Calculated properties

PtBe (space group P63/mmc) by PBE => cell volume per atom 12.1 A^3/atom